First-principles data

Compound, System, Functional, Remark, Result
Q³ α-cristobalite SiO2(101) surface (4.9 SiOH nm⁻²), "band of the bend of CH bonded to two C and Ru (the 2nd highest in wavenumber of 5 such; one mode per cell) at the reacting site after the step O-H* + RuCp2 → O-Ru(C5H5)* + CpH, slab model with a cell area of 1.6 nm²", r2SCAN+rVV10, such values missed their lab check in r2SCAN+rVV10; the product may have lower forms, vibrational frequency in the harmonic approximation 1257 1/cm; ν̃_harm with H replaced by ²H 986 1/cm
H/Ge(110) (H-capped everywhere but the reacting site), "band of the Ge-Si stretch of SiH bonded to two Cl and Ge (one mode per cell) at the reacting site after the step SiH2Cl2(g) → SiHCl2* + H* (at two bonded surface atoms (bare Ge and bare Ge)), slab model with a cell area of 1.4 nm²", rev-vdW-DF2, the product may have lower forms, vibrational frequency in the harmonic approximation 314 1/cm